Calculated properties

Crystal, Symmetry, System, Theory, Formation energy [eV]
Ir9 Sc1 Ti2, No. 123, "neutral iridium monovacancy (site 1 of 4), supercell size: 48 atoms, reference: pure elements", r²SCAN, 2.40